Calculated properties

DFT-LDA gives Zn<sub>4</sub>Au<sub>3</sub>PdSr<sub>4</sub> (Pm) (remark: doubtful: it includes the strain energy of another functional's geometry) a formation energy from the elements of -0.52 eV/atom. rev-vdW-DF2 gives Al<sub>2</sub>InSe<sub>3</sub> (C2/m) a formation energy from the elements of -0.63 eV/atom.